HSE06 ΔSCF on r²SCAN+rVV10 geometries predicts that a surface Hf atom (bonded to 6 O, and to F of the adsorbate; 1.0 Å below the adsorbate-free surface's top heavy atom; Hf-O 2.00 to 2.36 Å, Hf-adsorbate F 1.97 Å) beside reacted NF3 (split into NO (with O from the slab, on O) and 3 × F (on Hf)) on hydroxylated (001) face of monoclinic-phase HfO$_{2}$ bearing 7.6 bridging OH groups per square nanometer (adsorbed at an areal density of 0.95/nm²) (remark: its lab check passed, but had no case like this; its calibration, in a metal, may not carry over; other products may be lower; less sure for a transition metal in a compound) has a core-level Hf 4f7/2 binding energy (from the vacuum level of the adsorbate-free surface, calibrated to one measured line) of 21.27 eV.